Calculated properties

Within DD-PBE0 on HSE06 geometries, manganese incorporated on the gallium sublattice next to magnesium incorporated on the gallium sublattice in GaN (charge +1, spin 1, about Cs symmetry, nucleus: Ga with 4 N at 1.92 to 2.03 Å, 3.2 Å from the atom with the most spin, mean of 2 alike) (remark: the isotropic part lacks core polarization) is found to have an isotropic ⁶⁹Ga hyperfine coupling a of 24.8 MHz and an axial ⁶⁹Ga hyperfine coupling b (A∥ = a + 2b) of 1.99 MHz.